LaPd2B2C (I4/mmm) by isotropic Eliashberg theory in PBEsol → superconducting temperature by isotropic Eliashberg theory 0.9 K [expt.: superconducting temperature 1.8 K (LuNi2B2C type)]
BaHg (Pm-3m) by isotropic Eliashberg theory in PBEsol → superconducting temperature by isotropic Eliashberg theory 0.3 K [expt.: superconducting temperature 2.32 K (CsCl type)]
YRh₃H (Pm-3m) by isotropic Eliashberg theory in r2SCAN → superconducting temperature by isotropic Eliashberg theory 2.2 K
TbSc₄S₅ (I4/m) by isotropic Eliashberg theory in r2SCAN → superconducting temperature by isotropic Eliashberg theory 9.2 K
Zr₆OsPb₂ (P-62m) by isotropic Eliashberg theory in PBEsol → superconducting temperature by isotropic Eliashberg theory 7.8 K
Sc₂NbMoC₄ (R-3m) by isotropic Eliashberg theory in PBEsol → superconducting temperature by isotropic Eliashberg theory 10.1 K
LaNb3Pb (P4/nmm) by isotropic Eliashberg theory in r2SCAN → superconducting temperature by isotropic Eliashberg theory 4.9 K
NaCaC2 (Imm2) by isotropic Eliashberg theory in PBEsol → superconducting temperature by isotropic Eliashberg theory 0.0 K
LiPdBe2 (Fm-3m) by isotropic Eliashberg theory in PBEsol → superconducting temperature by isotropic Eliashberg theory 3.5 K
Hf₂TcH (I-4m2) by isotropic Eliashberg theory in PBEsol → superconducting temperature by isotropic Eliashberg theory 0.8 K
BaPdIn (P2₁3) by isotropic Eliashberg theory in PBEsol → superconducting temperature by isotropic Eliashberg theory 0.4 K
SrHg2 (Imma) by isotropic Eliashberg theory in PBEsol → superconducting temperature by isotropic Eliashberg theory 0.5 K